Simulation summary

AgBSe2 (P-1, triclinic) (absolute temperature 300 K) was studied in r²SCAN+rVV10, where its percentage ratio of third-order to harmonic forces under classical thermal sampling equals 19, its percent of heat-carrying phonon scattering due to four-phonon processes equals 22 and its percentage of lattice thermal conductivity from wave-like tunnelling equals 16.
Bi3NF6 (Pbcm, orthorhombic) was studied in r2SCAN meta-GGA, where its highest longitudinal-optic (LO) polar mode frequency equals 608 1/cm.
NaCl-type HoN (absolute temperature 300 K) was studied in r2SCAN meta-GGA, where its median phonon MFP for thermal transport equals 31 nm, its κ-weighted median phonon speed equals 2.7 km s⁻¹ and its median relaxation time τ of the heat carriers equals 12 ps.
Rb2NaCoF6 (Immm, orthorhombic) was studied in r²SCAN+U, where its vibrational free energy F_vib at T = 50 K equals 40 meV atom⁻¹, its vibrational free energy F_vib at T = 100 K equals 37 meV atom⁻¹, its vibrational free energy F_vib at T = 200 K equals 21 meV atom⁻¹, its vibrational free energy F_vib at T = 298 K equals -6 meV atom⁻¹, its vibrational free energy F_vib at T = 600 K equals -127 meV atom⁻¹ and its vibrational free energy F_vib at T = 1000 K equals -346 meV atom⁻¹.
Within r²SCAN+rVV10, Y4AgBiS8 (R3m, rhombohedral) (absolute temperature 300 K) is found to have a phonon frequency at 50% of cumulative κ_lat (grain size 100 nm) of 35 1/cm and a phonon frequency at 90% of cumulative κ_lat (grain size 100 nm) of 148 1/cm.
Electrons in the conduction band of chalcopyrite InGaSb2 was studied in HSE06+SOC, where its thermoelectric power (TEP) at 300 K with doping of 1e+18 per cubic centimetre equals -90 uV/K and its thermoelectric power (TEP) at 300 K with doping of 1e+19 per cubic centimetre equals -49 uV/K.
Within r2SCAN meta-GGA, L12 Cu3Ag (Pm-3m) is found to have a mean on-site interatomic force constant (IFC) for Cu of 91 N/m and a mean on-site interatomic force constant (IFC) for Ag of 145 N/m.
BaCu2GeS4 (P3121) was studied in r2SCAN meta-GGA (remark: signs depend on the cell's orientation), where its piezoelectric matrix element e11 (stress-charge form) equals 0.07 C m⁻² and its piezoelectric matrix element e14 (stress-charge form) equals -0.04 C m⁻².